Computed values

When SrSbFeMnO6 in R3 is calculated with PBE+U, the calculated E_g is 0.5 eV.